Simulation summary

At the DFT (r2SCAN) level, Ba₂Mg₂Zn₃ (space group C2/m, #12) shows a closest Zn–Zn contact distance of 2.56 Å, a first-neighbor distance r(Mg–Zn) of 2.92 Å and a first-neighbor distance r(Ba–Zn) of 3.40 Å. According to r²SCAN+rVV10, C₃H₁₀Cl₂N₂Pd (space group Pbcm, #57) has a first-neighbor distance r(N–H) of 1.02 Å, a first-neighbor distance r(H–C) of 1.09 Å, a first-neighbor distance r(N–Pd) of 2.04 Å and a first-neighbor distance r(H–Cl) of 2.28 Å. According to DFT (r2SCAN), ZnIn₅Ga₄ (space group C2/m, #12) has a first-neighbor distance r(Zn–Ga) of 2.63 Å, a closest Ga–Ga contact distance of 2.77 Å and a first-neighbor distance r(In–Ga) of 2.87 Å. According to DFT (r2SCAN), MnPt₂Zn (space group P4/mmm, #123) has a first-neighbor distance r(Mn–Pt) of 2.69 Å and a first-neighbor distance r(Pt–Zn) of 2.69 Å. At the r²SCAN+rVV10 level, CaLa₂ZnN (space group P4/mmm, #123) shows a first-neighbor distance r(Ca–N) of 2.41 Å, a first-neighbor distance r(La–N) of 2.54 Å and a first-neighbor distance r(La–Zn) of 3.50 Å. At the DFT (r2SCAN) level, TaRh₂Zn (space group Fm-3m, #225) shows a first-neighbor distance r(Rh–Zn) of 2.67 Å and a first-neighbor distance r(Ta–Rh) of 2.67 Å. At the DFT (r2SCAN) level, LuU₂N₂Se₃ (space group I4/mmm, #139) shows a first-neighbor distance r(U–N) of 2.27 Å and a first-neighbor distance r(Lu–Se) of 2.75 Å. According to DFT (r2SCAN), VCo₃Ni₄ (space group I4/mmm, #139) has a closest Co–Co contact distance of 2.44 Å, a closest Ni–Ni contact distance of 2.44 Å and a first-neighbor distance r(V–Co) of 2.44 Å. At the r²SCAN+rVV10 level, KTlPu₂Cl₈ (space group P2/m, #10) shows a first-neighbor distance r(Pu–Cl) of 2.84 Å, a first-neighbor distance r(K–Cl) of 3.15 Å and a first-neighbor distance r(Tl–Cl) of 3.17 Å. At the DFT (r2SCAN) level, LiAmO₂ (space group Pnma, #62) shows a first-neighbor distance r(Li–O) of 1.89 Å and a first-neighbor distance r(Am–O) of 2.29 Å. According to r²SCAN+rVV10, CrNbSe₄ (space group P-6m2, #187) has a first-neighbor distance r(Cr–Se) of 2.50 Å and a first-neighbor distance r(Nb–Se) of 2.60 Å. At the DFT (r2SCAN) level, Hf₂MnGa (space group P4/mmm, #123) shows a first-neighbor distance r(Hf–Mn) of 2.74 Å and a first-neighbor distance r(Hf–Ga) of 2.85 Å. At the r²SCAN+rVV10 level, Ba6AsTe2I3 (space group C2/m) shows a first-neighbor distance r(Ba–As) of 3.23 Å, a first-neighbor distance r(Ba–Te) of 3.42 Å and a first-neighbor distance r(Ba–I) of 3.54 Å. At the DFT (r2SCAN) level, Zr3MnNi8 (space group R3m) shows a closest Ni–Ni contact distance of 2.38 Å, a first-neighbor distance r(Zr–Ni) of 2.71 Å and a first-neighbor distance r(Mn–Ni) of 2.73 Å. According to DFT (r2SCAN), Ag₄Zn₃ (space group I4/mmm, #139) has a closest Zn–Zn contact distance of 2.66 Å and a first-neighbor distance r(Ag–Zn) of 2.75 Å. According to DFT (r2SCAN), Ba₂LaVO₆ (space group Fm-3m, #225) has a first-neighbor distance r(V–O) of 1.89 Å, a first-neighbor distance r(La–O) of 2.35 Å and a first-neighbor distance r(Ba–O) of 3.01 Å. At the DFT (r2SCAN) level, W₂Rh₉Zn (space group P4/mmm, #123) shows a first-neighbor distance r(W–Rh) of 2.61 Å, a closest Rh–Rh contact distance of 2.68 Å and a first-neighbor distance r(Rh–Zn) of 2.71 Å. According to DFT (r2SCAN), TaNiPt₁₄ (space group P4/mmm, #123) has a first-neighbor distance r(Ni–Pt) of 2.73 Å, a closest Pt–Pt contact distance of 2.73 Å and a first-neighbor distance r(Ta–Pt) of 2.74 Å. At the r²SCAN+rVV10 level, Cs₃AcTh₂Te₆ (space group C2/m, #12) shows a first-neighbor distance r(Th–Te) of 3.18 Å, a first-neighbor distance r(Ac–Te) of 3.32 Å and a first-neighbor distance r(Cs–Te) of 3.70 Å. At the DFT (r2SCAN) level, Zr13Ti2 (space group P-1) shows a first-neighbor distance r(Zr–Ti) of 2.82 Å and a closest Zr–Zr contact distance of 2.89 Å. At the DFT (r2SCAN) level, Ca₂Pd₄P₃ (space group I-4m2, #119) shows a first-neighbor distance r(Pd–P) of 2.29 Å and a first-neighbor distance r(Ca–P) of 3.09 Å. According to DFT (r2SCAN), AlCrSe3 (space group Pnma) has a first-neighbor distance r(Al–Se) of 2.36 Å and a first-neighbor distance r(Cr–Se) of 2.56 Å. According to DFT (r2SCAN), BaPuO₄ (space group Pbcm, #57) has a first-neighbor distance r(Pu–O) of 1.85 Å and a first-neighbor distance r(Ba–O) of 2.72 Å. At the r²SCAN+rVV10 level, Rb3La3NpS8 (space group R-3m) shows a first-neighbor distance r(Np–S) of 2.73 Å, a first-neighbor distance r(La–S) of 2.88 Å and a first-neighbor distance r(Rb–S) of 3.36 Å. According to DFT (r2SCAN), Sr₂AgSi₃ (space group Fddd, #70) has a closest Si–Si contact distance of 2.36 Å, a first-neighbor distance r(Ag–Si) of 2.51 Å, a first-neighbor distance r(Sr–Si) of 3.28 Å and a first-neighbor distance r(Sr–Ag) of 3.36 Å. At the DFT (r2SCAN) level, LaRhP (space group P2₁3, #198) shows a first-neighbor distance r(Rh–P) of 2.31 Å and a first-neighbor distance r(La–P) of 2.99 Å. At the r²SCAN+rVV10 level, C5H8O4 (space group C2/c) shows a first-neighbor distance r(H–O) of 1.01 Å, a first-neighbor distance r(C–H) of 1.09 Å and a first-neighbor distance r(C–O) of 1.23 Å. At the r²SCAN+rVV10 level, K₂TeSe₃ (space group P2₁/c, #14) shows a first-neighbor distance r(Te–Se) of 2.50 Å and a first-neighbor distance r(K–Se) of 3.26 Å. At the DFT (r2SCAN) level, Y₂Hf₃Ge₄ (space group P4₁2₁2, #92) shows a first-neighbor distance r(Hf–Ge) of 2.70 Å and a first-neighbor distance r(Y–Ge) of 2.89 Å. At the DFT (r2SCAN) level, Yb₄Os₇Ge₆ (space group Im-3m, #229) shows a first-neighbor distance r(Os–Ge) of 2.56 Å and a first-neighbor distance r(Yb–Os) of 2.92 Å. According to r²SCAN+U, Bi₂FeTiO₆ (space group Pm, #6) has a first-neighbor distance r(Ti–O) of 1.76 Å, a first-neighbor distance r(Fe–O) of 1.90 Å and a first-neighbor distance r(Bi–O) of 2.17 Å. According to DFT (r2SCAN), YCu₂ZnGa (space group Imm2, #44) has a first-neighbor distance r(Cu–Ga) of 2.36 Å, a first-neighbor distance r(Cu–Zn) of 2.41 Å and a first-neighbor distance r(Y–Cu) of 3.07 Å.